Computed values

Ga4S3Se [P3m1], +0.75% biaxial strain in the (0001) plane; PBE+D3(BJ); hole mass (harmonic mean over directions) 0.331 m_e; energy relative to the unstrained cell 0.793 meV/atom; mean in-plane stress, positive in tension 0.906 GPa
tantala [Pmm2], +3% uniaxial strain along [010]; optB88-vdW; hole mass (harmonic mean over directions) 1.794 m_e